compound; space group; method; result
Cs2TiClBr5; I4mm; r2SCAN; bulk modulus 12 GPa
BrCN; I4mm; r²SCAN+D4; mean electron effective mass 0.74 electron masses